DFT results

We ran MACE-MPA-0 (machine-learned potential) on intermetallic Mn₂Fe₃Ni₂ (space group I4mm) (-2% biaxial strain parallel to (110)) and found that its strain energy is 6.204 meV atom⁻¹ and its average of the two in-plane principal stresses (tension taken as positive) is -4.641 GPa.

We ran SevenNet-0 (machine-learned potential) on Ba₂InP₂ (barium indium phosphide) (space group Cmc2₁) (+1.5% biaxial strain parallel to (001), zero out-of-plane strain) (remark: doubtful: it relaxed to a cell whose proportions differ from the given one's by over 8%) and found that its strain energy is 3.458 meV atom⁻¹ and its average of the two in-plane principal stresses (tension taken as positive) is 1.056 GPa.

When K₂PtBr₆ (potassium platinum bromide) (space group P4/mnc) (+2.25% biaxial strain parallel to (001)) is calculated with PET-OMAD-S (machine-learned potential), the strain energy is 1.213 meV atom⁻¹ and the average of the two in-plane principal stresses (tension taken as positive) is 0.269 GPa.

We ran GGA-PBEsol on Ba₃Ti₂O₇ (barium titanium oxide) (space group Imm2) (-1% biaxial strain parallel to (010)) and found that its strain energy is 2.211 meV atom⁻¹ and its average of the two in-plane principal stresses (tension taken as positive) is -2.397 GPa.

When Au3Mg4 (space group I4/mmm) (+3.6% biaxial strain in the (110) plane) is calculated with PET-OMat-S (machine-learned potential), the strain energy is 18.41 meV atom⁻¹ and the average of the two in-plane principal stresses (tension taken as positive) is 3.973 GPa.

When ZnSnCl6 (space group R-3) (+3% biaxial strain in the (0001) plane, other dimensions held) is calculated with r2SCAN meta-GGA, the strain energy is 6.204 meV atom⁻¹ and the average of the two in-plane principal stresses (tension taken as positive) is 1.562 GPa.

When NaSrSb (sodium strontium antimonide) (space group P6₃/mmc) (-0.5% [11̄00] uniaxial strain) is calculated with rSCAN, the strain energy is 0.020 meV atom⁻¹ and the axial stress under uniaxial loading (tensile positive) is -0.037 GPa.

We ran CHGNet 0.3.0 (machine-learned potential) on Ti3MoRu3Co (space group P4mm) (+3% biaxial strain in the (100) plane, other dimensions held) and found that its strain energy is 29.66 meV atom⁻¹ and its average of the two in-plane principal stresses (tension taken as positive) is 10.25 GPa.

When HfO (hafnium oxide) (space group P6̄2m) (-1% [112̄0] uniaxial strain) is calculated with HSE06 hybrid DFT, the strain energy is 1.372 meV atom⁻¹ and the axial stress under uniaxial loading (tensile positive) is -3.554 GPa.

We ran Stillinger-Weber (force field) on 4H-ZnS (-2% [11̄00] uniaxial strain) and found that its strain energy is 1.699 meV atom⁻¹ and its axial stress under uniaxial loading (tensile positive) is -1.459 GPa.

We ran PET-OMat-S (machine-learned potential) on zircon GdVO₄ (+0.75% biaxial strain parallel to (100)) and found that its strain energy is 1.373 meV atom⁻¹ and its average of the two in-plane principal stresses (tension taken as positive) is 2.033 GPa.

We ran r2SCAN meta-GGA on Mg4 S7 Se1 Zn4 (space group P3m1) (-3% biaxial strain parallel to (101̄0)) and found that its strain energy is 13.91 meV atom⁻¹ and its average of the two in-plane principal stresses (tension taken as positive) is -3.427 GPa.

When ordered Cd₀.₂₅Zn₀.₇₅O (space group P4̄m2) (-2.25% biaxial strain parallel to (001), zero out-of-plane strain) is calculated with WC, the strain energy is 11.70 meV atom⁻¹ and the average of the two in-plane principal stresses (tension taken as positive) is -6.856 GPa.

When Cs₂UO₄ (cesium uranium oxide) (space group I4/mmm) (+0.75% biaxial strain parallel to (001)) is calculated with optB88-vdW, the strain energy is 0.955 meV atom⁻¹ and the average of the two in-plane principal stresses (tension taken as positive) is 1.123 GPa.

We ran PET-OMAD-S (machine-learned potential) on Ga4 Ge1 Pb4 S12 (space group P4̄2₁c) (+3.6% biaxial strain parallel to (001)) and found that its strain energy is 11.24 meV atom⁻¹ and its average of the two in-plane principal stresses (tension taken as positive) is 1.990 GPa.

When SnBr₂ (tin bromide) (space group Pnma) (+1.5% [001] uniaxial strain) is calculated with r²SCAN+rVV10, the strain energy is 0.209 meV atom⁻¹ and the axial stress under uniaxial loading (tensile positive) is 0.162 GPa.

When CsSrCO3F (space group P-6m2) (-1% biaxial strain in the (11-20) plane) is calculated with GGA-PBEsol, the strain energy is 1.533 meV atom⁻¹ and the average of the two in-plane principal stresses (tension taken as positive) is -0.973 GPa.

When O1 S3 Sc2 Sr1 (space group Cmc2₁) (+2.25% biaxial strain parallel to (001)) is calculated with vdW-DF2, the strain energy is 6.536 meV atom⁻¹ and the average of the two in-plane principal stresses (tension taken as positive) is 2.168 GPa.

We ran CHGNet 0.3.0 (machine-learned potential) on intermetallic TiMn₄Al (space group F4̄3m) (-4.5% biaxial strain parallel to (111), zero out-of-plane strain) and found that its strain energy is 67.63 meV atom⁻¹ and its average of the two in-plane principal stresses (tension taken as positive) is -22.48 GPa.

We ran PET-OMat-S (machine-learned potential) on ordered Zr₀.₂₅Ti₁.₇₅N (space group Amm2) (+2.4% uniaxial deformation along [100], cell otherwise fixed) and found that its strain energy is 8.412 meV atom⁻¹ and its axial stress under uniaxial loading (tensile positive) is 8.481 GPa.

We ran r²SCAN+rVV10 on Bi1 Ge1 Sb1 Te4 (space group Cm) (-2.4% biaxial strain parallel to (100)) and found that its strain energy is 9.771 meV atom⁻¹ and its average of the two in-plane principal stresses (tension taken as positive) is -2.045 GPa.

We ran r²SCAN+D3(BJ) on 36H-SiC (-2.25% biaxial strain parallel to (0001), zero out-of-plane strain) and found that its strain energy is 21.95 meV atom⁻¹ and its average of the two in-plane principal stresses (tension taken as positive) is -16.03 GPa.

When CrCo2Ge (space group Fm-3m) (-4.5% biaxial strain in the (110) plane) is calculated with PET-OMat-S (machine-learned potential), the strain energy is 62.84 meV atom⁻¹ and the average of the two in-plane principal stresses (tension taken as positive) is -20.66 GPa.

When Ba₃In₂O₆ (barium indium oxide) (space group I4/mmm) (-0.8% biaxial strain parallel to (001)) is calculated with PET-OMat-S (machine-learned potential), the strain energy is 1.388 meV atom⁻¹ and the average of the two in-plane principal stresses (tension taken as positive) is -1.561 GPa.

When intermetallic TiCu₂ (space group Cmcm) (+0.75% [001] uniaxial strain) is calculated with SevenNet-0 (machine-learned potential), the strain energy is 0.189 meV atom⁻¹ and the axial stress under uniaxial loading (tensile positive) is 0.598 GPa.

We ran GFN1-xTB (tight binding) on ordered Si₀.₅Ge₀.₁Sn₀.₄ (space group R3m) (+1% biaxial strain parallel to (101̄0), zero out-of-plane strain) and found that its strain energy is 2.461 meV atom⁻¹ and its average of the two in-plane principal stresses (tension taken as positive) is 1.439 GPa.

We ran PET-OMat-S (machine-learned potential) on Pb9Sb8S21 (space group C2/c) (+2.25% shear strain between [100] and [010]) and found that its strain energy is 0.756 meV atom⁻¹ and its shearing stress is 0.382 GPa.

When Ge5 Si5 Sn4 (space group R3m) (+2% biaxial strain parallel to (0001), zero out-of-plane strain) is calculated with PET-OMat-S (machine-learned potential), the strain energy is 8.448 meV atom⁻¹ and the average of the two in-plane principal stresses (tension taken as positive) is 2.497 GPa.

We ran MACE-MPA-0 (machine-learned potential) on Fe2 Ge1 P1 Y1 (space group I4mm) (-2.4% [110] uniaxial strain) and found that its strain energy is 4.682 meV atom⁻¹ and its axial stress under uniaxial loading (tensile positive) is -4.273 GPa.

We ran MACE-MPA-0 (machine-learned potential) on Zr₂V₂B₃ (zirconium vanadium boride) (space group C2/m) (+2% biaxial strain parallel to (010)) and found that its strain energy is 8.640 meV atom⁻¹ and its average of the two in-plane principal stresses (tension taken as positive) is 4.919 GPa.

When 1T-HfSe2 (space group P-3m1) (+2.25% shear strain between [11-20] and [1-100]) is calculated with MACE-MPA-0+D3(BJ) (machine-learned potential), the strain energy is 1.895 meV atom⁻¹ and the shearing stress is 1.127 GPa.

When Sr₂FeIr₄Ge₃ (strontium iron iridium germanide) (space group P4̄m2) (+1.5% [110] uniaxial strain) is calculated with PET-OMat-S (machine-learned potential), the strain energy is 1.590 meV atom⁻¹ and the axial stress under uniaxial loading (tensile positive) is 1.810 GPa.